At the DFT-HSE06 level, a complex of N substituting for O and Cu in an interstitial position in baddeleyite-type HfO2 (most stable geometry for each charge state) (remark: not checked against measurements) shows a hydrostatic strain-induced shift in formation energy for charge state q = +2 at ΔV/V = -1.5%, with EF at the valence band maximum of 132 meV, a hydrostatic strain-induced shift in formation energy for charge state q = +2 at ΔV/V = +1.5%, with EF at the valence band maximum of -160 meV, a change in defect formation energy at -2% biaxial strain in the (001) plane for charge state +2, with the Fermi level at the VBM of 299 meV, a change in defect formation energy at +2% biaxial strain in the (001) plane for charge state +2, with the Fermi level at the VBM of -346 meV, a ΔE^f (q = +2, EF = Ev, σ ∥ [100], ε = -1%) of 57 meV and a ΔE^f (q = +2, EF = Ev, σ ∥ [100], ε = +1%) of -64 meV.